Simulation summary

HSE06 gives H vacancy in C28H22N2O18Sm2 in P-1 (site 2i at 0.43 0.39 0.93) (remark: 4f levels left out) a transition level above valence band (0/-1) of 3.03 eV and a transition level below conduction band (0/-1) of 1.03 eV.
HSE06 predicts that F replacing O in AsOYZn in P4/nmm, no. 129 has a transition level above valence band (+1/0) of 1.79 eV and a transition level below conduction band (+1/0) of 0.00 eV.
PBE0 predicts that a Cu–S defect pair (Cuᵢ–S_O) in m-HfO₂ (remark: a level of S_O–Cu_i may be missing) has a transition level above valence band (+4/+2) of 1.89 eV, a transition level above valence band (+2/+1) of 2.50 eV and a transition level above valence band (+1/-1) of 5.16 eV.
DD-RSH-CAM predicts that F replacing S in monoclinic Ga₂S₃ (Wyckoff site 4a, x = 0.2, y = 0.09, z = 0.63) has a transition level above valence band (+1/-1) of 2.37 eV, a transition level below conduction band (+1/-1) of 1.15 eV, a transition level above valence band (-1/-3) of 3.50 eV and a transition level below conduction band (-1/-3) of 0.03 eV.
HSE06 predicts that N replacing Se in CdCu₂GeSe₂Te₂ in C2, no. 5 has a transition level above valence band (0/-1) of 0.04 eV and a transition level below conduction band (0/-1) of 0.75 eV.
HSE06 predicts that a vacancy–N defect pair (V_C–N_C) in 4H-CSi has a transition level above valence band (0/-1) of 2.10 eV and a transition level below conduction band (0/-1) of 1.04 eV.
DD-RSH-CAM predicts that S vacancy in Ag2InGaS4 in I-4 has a transition level above valence band (+2/0) of 1.08 eV, a transition level below conduction band (+2/0) of 1.27 eV, a transition level above valence band (0/-1) of 2.24 eV and a transition level below conduction band (0/-1) of 0.11 eV.
r²SCAN+rVV10 with HSE06 band edges predicts that Sn replacing Sb in AgBaSb in P6₃/mmc, no. 194 has a transition level above valence band (0/-1) of 0.01 eV and a transition level below conduction band (0/-1) of 0.50 eV.